First-principles data

Within GGA-PBEsol, diffusion of the pair of substitutional Ta and a vacancy on Ti sites along the (011) twin boundary in C54 TiSi2 (with a the shortest axis and c the longest) (remark: not checked against measurements; a path might leave an antisite behind) is found to have an E_m along [100] of 4.75 eV, a minimum migration barrier over directions, relative to the bulk value of -0.75 eV and a migration barrier in the easiest direction minus the bulk's, plus the segregation energy of -1.03 eV.
Interstitial Ti (Tiᵢ) diffusion in orthorhombic IrSi (Pnma) (axes b < a < c) was studied in RPBE on r²SCAN geometries (remark: not checked against measurements), where its E_m along [010] equals 1.26 eV, its migration energy in the (100) plane equals 1.26 eV, its migration barrier in all three dimensions equals 1.72 eV, its formation energy of the highest transition state for Ti migration, referenced to bulk Ti equals 2.18 eV, its energy of the true interstitial relative to the lowest-energy configuration, in which it occupies a host site equals 0.45 eV and its direct interstitial hopping barrier (no intermediate substitutional configuration) equals 0.81 eV.
Si migration by the vacancy mechanism in Ag (Fm-3m) (on Ag's site, paired with a vacancy of Ag) was studied in r²SCAN (remark: not checked against measurements), where its migration barrier in all three dimensions equals 0.42 eV, its E_saddle,max (solute hops) − E_min (solute–vacancy pair) equals 0.42 eV and its binding energy of the solute–vacancy pair (positive values mean binding) equals 0.10 eV.
Within optB86b-vdW on r²SCAN geometries, V migration by the vacancy mechanism in Os (P63/mmc) (on Os's site, paired with a vacancy of Os) (remark: not checked against measurements) is found to have a migration energy in the (001) plane of 2.99 eV, an upper bound on the barrier to 3D long-range migration, E_m of 3.02 eV, an E_saddle,max (solute hops) − E_min (solute–vacancy pair) of 1.65 eV and a binding energy of the solute–vacancy pair (positive values mean binding) of -0.04 eV.
Within optB86b-vdW on r²SCAN geometries, Mo diffusion via vacancies in tetragonal Al₃Ru₂ (I4/mmm) (on Ru's site, paired with a vacancy of Ru) (remark: not checked against measurements; an upper bound; activation energies built on it missed their lab check) is found to have a migration energy in the (001) plane of 3.06 eV, an upper bound on the barrier to 3D long-range migration, E_m of 7.17 eV and an E_saddle,max (solute hops) − E_min (solute–vacancy pair) of 2.48 eV.
Ga diffusion via vacancies in hexagonal Re (P6₃/mmc) (on Re's site, paired with a vacancy of Re) was studied in r²SCAN (remark: not checked against measurements), where its migration barrier in all three dimensions equals 1.80 eV, its E_saddle,max (solute hops) − E_min (solute–vacancy pair) equals 1.09 eV and its binding energy of the solute–vacancy pair (positive values mean binding) equals 0.27 eV.
Interstitial Cr (Crᵢ) diffusion in cubic Ni₃Si (Pm3̄m) was studied in PBEsol on r²SCAN geometries (remark: not checked against measurements), where its migration energy in the (001) plane equals 0.62 eV, its migration barrier in all three dimensions equals 1.43 eV, its formation energy of the highest transition state for Cr migration, referenced to bulk Cr equals 5.16 eV, its energy of the true interstitial relative to the lowest-energy configuration, in which it occupies a host site equals 0.50 eV and its direct interstitial hopping barrier (no intermediate substitutional configuration) equals 0.79 eV.
Within r²SCAN, Au migration by the interstitial mechanism in ZrSi2 (Cmcm) (axes c < a < b) (remark: not checked against measurements) is found to have an E_m along [100] of 1.67 eV, a migration energy in the (010) plane of 1.77 eV, an upper bound on the barrier to 3D long-range migration, E_m of 3.86 eV and a formation energy of the highest transition state for Au migration, referenced to bulk Au of 3.58 eV.
Within optB86b-vdW on r²SCAN geometries, Rh diffusion via vacancies in tetragonal Al₃Nb (I4/mmm) (on Al's site, paired with a vacancy of Al) (remark: not checked against measurements; activation energies built on it missed their lab check) is found to have a migration energy in the (001) plane of 1.66 eV, an upper bound on the barrier to 3D long-range migration, E_m of 1.76 eV and an E_saddle,max (solute hops) − E_min (solute–vacancy pair) of 1.66 eV.
Cr diffusion via vacancies in trigonal V₂N (P3̄1m) (on V's site, paired with a vacancy of V) was studied in optB86b-vdW on r²SCAN geometries (remark: not checked against measurements; activation energies built on it missed their lab check), where its migration energy in the (001) plane equals 2.64 eV, its upper bound on the barrier to 3D long-range migration, E_m equals 2.83 eV and its E_saddle,max (solute hops) − E_min (solute–vacancy pair) equals 2.64 eV.
diffusion of the interstitial B along the (114)[1-10] symmetric tilt grain boundary in C11b MoSi2 was studied in RPBE (remark: not checked against measurements), where its E_m along [221̄] equals 1.75 eV.
Within RPBE, diffusion of the interstitial C along the coincidence interface of tetragonal MoSi2(110) with Ti-terminated TiN(111) (matched at 4:9 surface cells, rotated by 0.1°, TiN strained by 0.9% and 0.6%) (remark: the same calculation in r2SCAN missed its lab check; an idealized interface) is found to have an E_m along [1̄11] of 1.96 eV, an E_m in the plane, perpendicular to [1̄11] of 1.96 eV, a minimum migration barrier over directions, relative to the bulk value of 1.60 eV and a migration barrier in the easiest direction minus the bulk's, plus the segregation energy of -1.71 eV.
diffusion of the pair of substitutional Ge and a vacancy on Al sites in bulk L12 Al3Sc was studied in r²SCAN (remark: not checked against measurements), where its migration barrier E_m equals 1.22 eV.
Interstitial Li (Liᵢ) diffusion in hexagonal TaB₂ (P6/mmm) was studied in optB86b-vdW on r²SCAN geometries (remark: not checked against measurements), where its migration energy in the (001) plane equals 1.16 eV, its migration barrier in all three dimensions equals 1.88 eV, its formation energy of the highest transition state for Li migration, referenced to bulk Li equals 6.95 eV, its energy of the true interstitial relative to the lowest-energy configuration, in which it occupies a host site equals 0.79 eV and its direct interstitial hopping barrier (no intermediate substitutional configuration) equals 0.39 eV.
Within RPBE on r²SCAN geometries, Au migration by the vacancy mechanism in Pd2Si (P-62m) (on Pd's site, paired with a vacancy of Pd) (remark: not checked against measurements; activation energies built on it missed their lab check) is found to have an E_m along [001] of 0.96 eV, an upper bound on the barrier to 3D long-range migration, E_m of 1.00 eV and an E_saddle,max (solute hops) − E_min (solute–vacancy pair) of 0.68 eV.
Within RPBE on r²SCAN geometries, Nb migration by the vacancy mechanism in TiB2 (P6/mmm) (on Ti's site, paired with a vacancy of Ti) (remark: not checked against measurements; activation energies built on it missed their lab check) is found to have a migration energy in the (001) plane of 7.06 eV, an upper bound on the barrier to 3D long-range migration, E_m of 10.08 eV and an E_saddle,max (solute hops) − E_min (solute–vacancy pair) of 7.06 eV.
Within r²SCAN, interstitial Ag (Agᵢ) diffusion in tetragonal HfSiO₄ (I4₁/amd) (path: the lowest for long-range travel along one line, charge 0) (remark: not checked against measurements) is found to have a diffusion barrier of 0.08 eV.
Within PBEsol on r²SCAN geometries, Bi diffusion via vacancies in tetragonal WSi₂ (I4/mmm) (on Si's site, paired with a vacancy of Si) (remark: not checked against measurements; activation energies built on it missed their lab check) is found to have a migration energy in the (001) plane of 1.14 eV, an upper bound on the barrier to 3D long-range migration, E_m of 2.04 eV and an E_saddle,max (solute hops) − E_min (solute–vacancy pair) of 0.53 eV.
Within r²SCAN, Pd diffusion via vacancies in trigonal Nb₂N (P3̄1m) (on Nb's site, paired with a vacancy of Nb) (remark: not checked against measurements; activation energies built on it missed their lab check) is found to have a migration energy in the (001) plane of 3.11 eV, an upper bound on the barrier to 3D long-range migration, E_m of 3.24 eV and an E_saddle,max (solute hops) − E_min (solute–vacancy pair) of 0.91 eV.
boundary diffusion of the substitutional-Pt/Ni-site-vacancy pair along the Σ3 (111) symmetric tilt boundary with [11̄0] tilt axis in CsCl-type NiAl was studied in RPBE (remark: not checked against measurements; a lower path may exist), where its E_m along [11̄0] equals 2.31 eV, its E_m along [112̄] equals 2.31 eV, its minimum migration barrier over directions, relative to the bulk value equals -0.29 eV and its migration barrier in the easiest direction minus the bulk's, plus the segregation energy equals -0.69 eV.
Ag migration by the vacancy mechanism in TiSi (Pnma) (on Si's site, paired with a vacancy of Si, axes b < c < a) was studied in RPBE on r²SCAN geometries (remark: not checked against measurements; an upper bound; activation energies built on it missed their lab check), where its E_m along [100] equals 2.79 eV, its upper bound on the barrier to 3D long-range migration, E_m equals 2.80 eV and its E_saddle,max (solute hops) − E_min (solute–vacancy pair) equals 2.31 eV.
Within HSE, interstitial K (Kᵢ) diffusion in theta-Al₂O₃ (path: the lowest for long-range travel along one line, charge +1) (remark: not checked against measurements) is found to have a diffusion barrier of 0.77 eV, a ΔV_m (> 0 if the migration barrier rises under compression) of 2.0 Å3, a strain derivative of the migration barrier for biaxial strain in the (001) plane (tensile positive) of -363 meV/% and a strain sensitivity of the diffusion (migration) barrier, ∂E_m/∂ε, uniaxial stress along [100], tension positive of -123 meV/%.
Pt diffusion via vacancies in orthorhombic RhSi (Pnma) (on Rh's site, paired with a vacancy of Rh, axes b < a < c) was studied in RPBE on r²SCAN geometries (remark: not checked against measurements; activation energies built on it missed their lab check), where its E_m along [010] equals 2.71 eV, its upper limit of the migration energy within the (001) plane equals 2.78 eV, its upper bound on the barrier to 3D long-range migration, E_m equals 3.18 eV and its E_saddle,max (solute hops) − E_min (solute–vacancy pair) equals 2.71 eV.
Vanadium diffusion via vacancies in hexagonal Ti₃SiC₂ (P6₃/mmc) (on Si's site, paired with a vacancy of Si) was studied in r²SCAN (remark: not checked against measurements; activation energies built on it missed their lab check), where its migration energy in the (001) plane equals 1.08 eV and its E_saddle,max (solute hops) − E_min (solute–vacancy pair) equals 1.08 eV.